Calculations on an In atom (bonded to 5 O; 2.76 Å from the defect) at interstitial H (charge -1; as a hydroxyl; nearest metals In at 2.4 Å, Ga at 2.5 Å, Ga at 2.7 Å, In at 2.8 Å and In at 2.8 Å) in non-crystalline In–Ga–Zn oxide with [In]:[Ga]:[Zn] = 1:4:1 with LAK on r2SCAN geometries (remark: such values missed their lab check, which had only other elements; a learned potential made the glass; metals trap two of the electrons, and in HSE06 such forms are almost never as stable as charge +1; includes a lasting rearrangement of the glass) yield an indium-115 quadrupolar coupling C_Q of -180 MHz.
Calculations on an O atom (bonded to As and 2 Ga of the surface) of reacted O3 (split into O2 (on As and Ga) and O (on As and Ga)) on bare In0.5Ga0.5As(110) (coverage 0.69 per nm²) with r2SCAN ΔSCF on r2SCAN+rVV10 geometries (remark: its lab check passed, but had no case like this; the alloy is an ordered stand-in; other products may be lower) yield a binding energy Eb of the oxygen 1s level with respect to the vacuum level of the surface without adsorbates (calibrated to one measured line) of 535.56 eV.
Calculations on the asymmetric 61.9° grain boundary (1 -5 5)/(-7 -1 1) (Σ17) in A15 Mo3Si with PBEsol + Landauer transport (remark: the same calculation in r2SCAN missed its lab check on pure metals' clean boundaries; may not be converged) yield an area-normalized resistance of 1.73 fΩ m², a mean reflection coefficient for electrons arriving from the (1 -5 5) grain of 56.5 %, a mean reflection coefficient for electrons arriving from the (-7 -1 1) grain of 58.2 % and a Landauer conductance per unit area of 0.3316 ×10¹⁵ S/m².
With DD-PBE0 on HSE06 geometries, we obtain for Si_Hf–N_i in monoclinic hafnia (charge +2, spin 1/2, about C1 symmetry, nucleus: Hf with 7 O at 2.01 to 2.31 Å, 3.18 Å from the atom with the most spin) (remark: the isotropic part lacks core polarization) a Hf-177 isotropic HFCC of 21.8 MHz and a ¹⁷⁷Hf anisotropic hyperfine parameter b (A∥ = a + 2b) of 2.85 MHz.
Calculations on Ti substituting for Sc at the coincidence interface of Al3Sc(111) with Ru(0001) (one solute atom per 0.87 nm², matched at 3:13 surface cells, rotated by 16.1°, Ru strained by 2.7% and 2.7%) with r2SCAN (remark: not checked against measurements; an idealized interface, with no sites tried inside the Ru; the conductor would break within itself first) yield a surface segregation energy of the solute from a substitutional site in bulk Al3Sc to the Ru fracture surface, negative when segregation is favorable of 1.45 eV.
Calculations on the aqueous GaF2(H2O)-NHGa(OH)2(H2O) + HF + H3O⁺ reaction (Ga–N cleavage, GaN cluster model) (with 3 extra waters treated explicitly, 1 mol L⁻¹ preassembled etchant, metal first coordinates the incoming group) with r2SCAN-D4/SMD//B3LYP-D4 (remark: this method missed its lab check; includes the metal's uptake of water; the metal may hold too few waters; forms with a further bridge, which can be much lower, were left out) yield a ΔG of the reactant complex vs. separated reactants (25 °C) of -45.9 kJ mol⁻¹, a first transition-state free energy with respect to infinitely separated reactants (gallium–fluorine bond formation and hydrogen transfer, 25 °C) of -41.8 kJ mol⁻¹, a Gibbs free energy of the intermediate (bond intact, new non-water ligand on the metal) relative to the separated reactants at 25 °C of -57.6 kJ mol⁻¹, a Gibbs energy of the Ga–N cleavage/H-transfer transition state TS2 at 25 °C relative to the reactants at infinite separation of 3.4 kJ mol⁻¹ and a G(product complex) − G(separated reactants) at 25 °C of -93.4 kJ mol⁻¹.
Calculations on the reaction AlMe2* → AlMe* + Me* (further dissociation; following AlMe3 → AlMe2* + Me*; the grafted Al is bonded to two Si of the surface) on bare Si(100), with buckled dimers (p(2×2)) (1.18 nm² cell) with transition-state theory on HSE06-D3(BJ)//r2SCAN+rVV10 (remark: not checked against measurements) yield a decimal log of the per-second rate constant for surmounting the reaction barrier at 100 °C of 6.1, a decimal log of the per-second rate constant for surmounting the reaction barrier at 200 °C of 7.6, a decimal log of the per-second rate constant for surmounting the reaction barrier at 300 °C of 8.5 and a decimal log of the per-second rate constant for surmounting the reaction barrier at 400 °C of 9.1.
Calculations on an O atom (bonded to 2 Ga and 1 Zn at 1.80 to 2.13 Å) in a-Ga-Zn-O (cation ratio Ga:Zn = 5:1) (non-defective cell, melt-quench realization 4) with HSE06 on r2SCAN geometries (remark: such values missed their lab check; a learned potential made the glass) yield a ¹⁷O NMR quadrupolar coupling parameter C_Q of 6.00 MHz.
Calculations on a Sb adatom on bare AlN(10-10) with transition-state theory on rev-vdW-DF2 with r2SCAN+rVV10's prefactor (remark: the same calculation in r2SCAN+rVV10 missed its lab check on barriers) yield a per-path rate constant for hopping in the lowest-barrier direction at 25 °C of 300 s⁻¹, a per-path rate constant for hopping in the lowest-barrier direction at 100 °C of 29000 s⁻¹, a per-path rate constant for hopping in the lowest-barrier direction at 250 °C of 5.4e+06 s⁻¹ and a per-path rate constant for hopping in the lowest-barrier direction at 400 °C of 9.7e+07 s⁻¹.
Calculations on a Ga atom (bonded to 5 O; 3.80 Å from the defect) at an O vacancy with one H 2.9 Å away (charge -1; as H on metal; the missing O was bonded to 1 In, 1 Ga and 2 Zn; the metals nearest to the vacant site are Ga at 1.7 Å, In at 1.9 Å, Zn at 2.2 Å, Zn at 2.3 Å and In at 3.6 Å) in non-crystalline In–Ga–Zn oxide with [In]:[Ga]:[Zn] = 3:2:1 with r2SCAN (remark: not checked against measurements; a learned potential made the glass; it may ionize in a larger cell; metals trap two of the electrons, and in HSE06 such forms are almost never as stable as charge +1; without the cell's charged background, about 0.2 eV higher per unit of positive charge; with the core hole its sign may differ) yield an initial-state contribution to the Ga 1s binding energy shift from the average over Ga atoms in the defect-free film of -0.08 eV and a defect-induced initial-state shift in the Ga 1s binding energy of the same atom of -0.08 eV.
With harmonic transition-state theory on rev-vdW-DF2, we obtain for the surface reaction MoF6* + SiCl3* → MoF5* + SiCl3F* on the mixed Mo/Si-terminated (110) surface of tetragonal MoSi2 (remark: this method missed its lab check on barriers; DFT didn't follow the whole path) a log10(kf/s⁻¹) at 200 °C, per site at unit coverages of 6.4, a log10(kf/s⁻¹) at 300 °C, per site at unit coverages of 7.5, a log10(kf/s⁻¹) at 400 °C, per site at unit coverages of 8.3 and a log10(k_rev/s⁻¹) at 300 °C, per site at unit coverages of -10.4.
With PBEsol on r2SCAN geometries, we obtain for the recoil ejection of S from the surface of S/Mo(100) at a coverage of 5.1 atoms/nm² (outermost surface S, 5-fold coordinated to Mo, kicked straight out along the normal, lateral cell area 0.79 nm², 0 K) (remark: the same calculation in r2SCAN missed its lab check on differences between elements' cohesive energies) a neutral S removal energy at frozen geometry of 7.44 eV.
With LAK on r2SCAN geometries, we obtain for Ga-site-doped InGaZnO4 (R3m, W/(W + Ga) = 6.25 at.%, N_W = 7.7×10²⁰ cm⁻³) (layered crystal, Ga and Zn never sharing a layer, neutral dopant supercell, cell not relaxed after doping (undoped r2SCAN lattice), 3m site, no spin-orbit) (remark: not checked against measurements; another form is close in energy, and other methods may prefer it) an electron Fermi energy (EF − Ec) with the donors replaced by host atoms and their electrons compensated by jellium of 0.973 eV.
Calculations on Tc_Mg in cubic MgO (magnesia) [Fm-3m] (net magnetization 2 μB (q = +3), 3 μB (q = +2)) with HISS (remark: this method missed its lab check) yield a trap level Et − Ev (+3/+2) of 0.40 eV and a trap depth Ec − Et (+3/+2) of 7.42 eV.
Calculations on S_O–Vac_Zn in zincite (zinc(II) oxide) (ground-state structure at each charge state q) with DD-r2SCAN (remark: not checked against measurements) yield a lowest principal value of the elastic dipole tensor for q = -2, EF = E_VBM (positive = expansive) of 6.0 eV, an intermediate principal component of the defect elastic dipole in charge state -2, Fermi energy at the valence-band maximum, positive for a defect that expands the host of 7.2 eV and a maximum eigenvalue of the elastic dipole tensor Pij for q = -2 and EF = E_VBM (positive = expansive) of 7.9 eV.
Calculations on the surface step CH2CHCH2* + O* → CH2CHCH* + OH* on the (100) face of iridium with r2SCAN+rVV10//rev-vdW-DF2 (remark: not checked against measurements) yield a ΔEr (each adsorbed species calculated separately) of -0.58 eV.
Calculations on Be_Ga–Vac_Ga in cubic gallium(III) arsenide (net magnetization 2 μB (q = -2), 1 μB (q = -3)) with r2SCAN (remark: the pair isn't bound at some charges; from an extrapolated curve; such barriers missed their lab check, and real ones can be far lower) yield an Eb,p (classical, CC diagram, q = -3 before capture) of 0.86 eV.
Calculations on a Ga atom (neighbours O at 1.87, 1.88, 1.96 and 1.98 Å; H at 1.79 Å; nearest metal Zn at 3.01 Å; 1.79 Å from the defect) at an O vacancy holding one H (charge +1; as H on metal; the missing O was bonded to 1 In, 1 Ga and 1 Zn; nearest metals Ga at 1.8 Å, Zn at 2.0 Å, In at 2.2 Å, In at 3.3 Å and In at 3.7 Å) in non-crystalline In–Ga–Zn oxide with [In]:[Ga]:[Zn] = 10:1:1 with r2SCAN (remark: such values missed their lab check; a learned potential made the glass; the structure isn't a minimum in HSE06) yield a C_Q (e²qQ/h) of ⁷¹Ga of -14.3 MHz and an asymmetry ηQ of the quadrupole coupling tensor of 0.73.
With r2SCAN+rVV10, we obtain for the reaction O-SnMe(NMe2)2* + H2O → O-SnMe(NMe2)(OH)* + HNMe2 (co-reactant's ligand exchange; following O-H* + SnMe(NMe2)3 → O-SnMe(NMe2)2* + HNMe2; the grafted Sn is bonded to one O and one OH of the surface) on hydroxylated rutile SnO2(110), with 4.7 terminal OH and 4.7 bridging OH per nm² (1.29 nm² cell) (remark: this method missed its lab check on barriers; a barrierless path may exist; a lower path may exist; a structure isn't fully relaxed; charge probably enters the slab's conduction band, so it's sensitive to the k-mesh and method; no saddle was found; sensitive to the slab's thickness) an Ea,overall incl. desorption (largest energy increase from any state to a later one) of 0.67 eV.
Calculations on O_N–O_N in h-boron nitride (at the measured lattice, charge +1, spin 1/2, about Cs symmetry, nucleus: N with 3 B at 1.44 Å, 3.11 Å from the atom with the most spin) with PBEsol on HSE06 geometries yield an a_iso(¹⁴N) of 9.61 MHz, a ¹⁴N anisotropic hyperfine constant b (A∥ = a + 2b) of 1.77 MHz, a ¹⁴N nuclear quadrupole coupling constant of 0.12 MHz and a spin-up minus spin-down electron count in the atom's Voronoi cell of 0.045 electrons.
With r2SCAN ΔSCF, we obtain for Al_Zn in zinc-blende ZnS (charge +1, atom: S with 1 Al at 2.27 Å and 3 Zn at 2.40 Å, 2.3 Å from the defect) (remark: such values missed their lab check, which had only other elements) an EB(S 2p) − EB(S 2p, perfect crystal) of 0.77 eV, an initial-state term of ΔEB(S 2p) (defective minus perfect crystal) of 0.71 eV and a final-state contribution to the S 2p core-level shift relative to the perfect crystal of 0.06 eV.
Calculations on Ta_Mo–H_i in molybdenite (molybdenum disulphide) [P63/mmc] (2H polytype, at the measured lattice, charge 0, atom: Mo with 1 H at 1.83 Å and 6 S at 2.39 to 2.44 Å, 1.8 Å from the defect) with PBEsol ΔSCF on r2SCAN geometries (remark: such values missed their lab check, which had only other elements) yield an EB(Mo 3d) − EB(Mo 3d, perfect crystal) of 0.29 eV.
Calculations on the elementary step TiF4* + SiI3* → TiF3* + SiFI3* on Si/Ti-terminated Ti5Si3(0001) with harmonic transition-state theory on r2SCAN+rVV10//rev-vdW-DF2 (remark: the same calculation in rev-vdW-DF2 missed its lab check on barriers; run without spin, with rev-vdW-DF2's change with spin added; the program warned about an electronic state) yield a log10(kf/s⁻¹) at 200 °C, per site at unit coverages of -7.5, a log10(kf/s⁻¹) at 300 °C, per site at unit coverages of -3.9, a log10(kf/s⁻¹) at 400 °C, per site at unit coverages of -1.3 and a log10(k_rev/s⁻¹) at 300 °C, per site at unit coverages of 12.4.
Calculations on the band of the rock of CH2 bonded to C and Si (mixed with the rock of CH3 bonded to C; rock of CH2 bonded to two C; one mode per cell) at the reacting site before the step O-H* + O-Si(nPr)Cl2* → (O)2Si(nPr)Cl* + HCl (earlier: Si(nPr)Cl3 binds at O-H and loses Cl as HCl) on a-SiO2 surface at a coverage of 4.1 OH/nm² (supercell cross-section 1.5 nm²) with r2SCAN+rVV10 (remark: such values missed their lab check in r2SCAN+rVV10; one small patch, and a learned potential made the glass) yield a harm. freq. of 811 1/cm and a vibrational wavenumber in the harmonic approximation with hydrogen exchanged for deuterium of 604 1/cm.
With one-shot HSE06 on r2SCAN+rVV10 orbitals and geometries, we obtain for a vacuum-separated Hf0.5Zr0.5O2 (101) slab containing 6 cation planes and constructed from the tetragonal structure (space group P42/nmc) (indexed on a 3.6 × 3.6 × 5.2 Å cell, Hf and Zr in alternate planes, bare, 1 Zn for Hf and 1 O vacancy per 45 Å² cell, dopants in the outermost cation layer) (remark: the same calculation in r2SCAN+rVV10 missed its lab check; the doped film is only metastable; the doped film is only metastable with the dopants in the middle; includes a rearrangement of a face with the dopants in the middle) a dopant segregation energy referenced to the mid-film site, negative when segregation is favored of -1.065 eV per Zn.
With r2SCAN+rVV10, we obtain for a short-circuited stack of SrO-terminated SrRuO3(001) bottom electrode, tetragonal P4mm PbTiO3 (001) film and Al(001) top electrode (17 cation layers ending in TiO2, cubic perovskite SrRuO3 and fcc Al coherently strained to the film, ideal abrupt interfaces, single-domain, P ↓) (remark: the same calculation in HSE06 missed its lab check; an electrode reconstructed; carriers spilled into the film in r2SCAN+rVV10, so barriers and fields reflect a pinned band edge, not the interface) an electron injection barrier at the electrode from which the polarization points away of -0.11 eV, an electron Schottky barrier height with polarization pointing toward the interface of -0.16 eV, a p-type SBH (polarization away from the interface) of 2.11 eV and a p-type Schottky barrier with polarisation pointing towards the interface of 2.16 eV.
With r2SCAN on HSE06 geometries, we obtain for Zn_In–F_i in bixbyite indium(III) oxide (charge -1, spin 1/2, on the In site with 6 O at a mean 2.18 Å, about C1 symmetry, nucleus: Zn with 6 O at 2.01 to 2.28 Å, part of the defect, 2.01 Å from the atom with the most spin) a CQ(⁶⁷Zn) of -17.9 MHz and a spin-up minus spin-down electron count in the atom's Voronoi cell of 0.005 electrons.
Calculations on a single iron adatom supported on monolayer ZrS2 in the 1T phase with HSE06+D3(BJ)//r2SCAN+rVV10 (remark: the same calculation in r2SCAN+rVV10 missed its lab check on metal adatoms) yield an adatom adsorption energy, E_ads = E(slab+atom) − E(slab) − E(atom) of -3.010 eV.
With r2SCAN ΔSCF on r2SCAN+rVV10 geometries, we obtain for a surface O atom (bonded to H and 2 Zr; donating an H bond to O; 0.1 Å above the adsorbate-free surface's top heavy atom) beside reacted acetylacetone (enol) (split into C5H7O2 (on Zr) and H (on O)) on bare (001) surface of monoclinic ZrO2 (adsorbed at an areal density of 0.93/nm²) (remark: its lab check passed, but had no case like this; the surface is metastable, as it has a lower form; other products may be lower) a binding energy Eb of the oxygen 1s level with respect to the vacuum level of the surface without adsorbates (calibrated to one measured line) of 537.03 eV, an O 1s binding energy shift relative to the substrate peak of 1.35 eV, an initial-state contribution to the substrate-referenced oxygen 1s binding-energy shift of 0.39 eV and a ΔBE_final(O 1s) vs. substrate peak of 0.96 eV.
Calculations on an In atom (bonded to 6 O; 3.85 Å from the defect) at an O vacancy holding one H (charge -1; as H on metal; the missing O was bonded to 3 In and 1 Ga; nearest metals In at 1.9 Å, In at 2.0 Å, Ga at 2.1 Å, In at 2.7 Å and Ga at 3.7 Å) in a-In-Ga-O (cation ratio In:Ga = 3:1) with r2SCAN (remark: not checked against measurements; a learned potential made the glass; it may ionize in a larger cell; metals trap two of the electrons, and in HSE06 such forms are almost never as stable as charge +1; without the cell's charged background, about 0.2 eV higher per unit of positive charge; with the core hole its sign may differ) yield an initial-state contribution to the In 1s binding energy shift from the average over In atoms in the defect-free film of -0.39 eV and a defect-induced initial-state shift in the In 1s binding energy of the same atom of -0.18 eV.
Calculations on Al(N(CH3)2)3 adsorbed on Al-terminated θ-CuAl2(001) precovered with 6.6 I per nm² (1.83 nm² cell) with RPBE//rev-vdW-DF2 (remark: the same calculation in rev-vdW-DF2 missed its lab check on clean surfaces) yield an energy of adsorption (negative = exothermic) of 0.41 eV.
Calculations on the C-on-Si substitutional center near the interface of SiO2 with the polar basal planes of 4H-SiC (1.4 Å deep in 4H-SiC, interface 2, C-face (000-1) 4H-SiC/SiO2) with HSE06 (remark: one site in one model; a metastable level; includes a wider rearrangement of the stack; this method missed its lab check) yield an E(+2/+1) − EV in terms of the 4H-SiC valence band edge of 1.13 eV.